Q: What does r2SCAN0 give for hexagonal La2Si3O9 in P6_3/m?
A: The theoretical direct band gap is 7.42 eV, the ρ is 4.18 g/cm3 and the formation energy with respect to competing phases is 44 meV per atom.